Computed values

Formula, Symmetry, Functional, Electron DOS mass m_de [m₀], Effective density of states in the conduction band at 300 K [per cm³], gap to the next-higher conduction band [eV], Effective mass (holes) [m₀], Valence-band density-of-states effective mass [m₀], Hole effective density of states (Nv) at 300 K [per cm³]
CsPrSiO4, P21/m, DFT-r2SCAN, 0.60, 1.2e+19, 0.27, 12, 17, 1.7e+21